Compound  Symmetry  System  Method  Result
Hg6(PF6)Te4F3  R3, #146  gap: HSE06, wavelength: 589, thickness: 500  HSE06 (with r²SCAN's spin-orbit coupling added)  calculated band gap with SOC 3.58 eV; calculated difference between the minimum direct and fundamental band gaps including spin–orbit coupling 0.02 eV
Ca7Mg5Te4O24  P1, #1  -  DFT-HSE06  calculated band gap with SOC 5.12 eV
Na2ZrS3  C2/m, #12  temperature: 300, bands: hse06, carriers: holes, doping: 19  derived from HSE06 and from r²SCAN's bands fitted to HSE06's (with spin-orbit coupling)  calculated band gap with SOC 2.68 eV
La2O2Te  I4/mmm, #139  temperature: 300, carriers: holes, doping: 19  derived from HSE06 and from r²SCAN's bands with HSE06's correction to the gap (with spin-orbit coupling)  calculated band gap with SOC 2.57 eV
Sr3YSbTe3  P4/mmm, #123  gap: HSE06, wavelength: 589, thickness: 500  HSE06 (with r²SCAN's spin-orbit coupling added)  calculated band gap with SOC 0.49 eV; calculated difference between the minimum direct and fundamental band gaps including spin–orbit coupling 0.00 eV
K3Cu3P2  Cmcm, #63  gap: own, wavelength: 589, thickness: 500  r²SCAN+rVV10, changed by as much as spin-orbit coupling changes the semilocal one  calculated band gap with SOC 0.78 eV
K5Nb4SbO15  Cm, #8  -  DFT-HSE06  calculated band gap with SOC 3.45 eV
LiCuIn2S4  I-4, #82  -  derived from HSE06 and from r²SCAN's bands fitted to HSE06's (with spin-orbit coupling)  calculated band gap with SOC 2.06 eV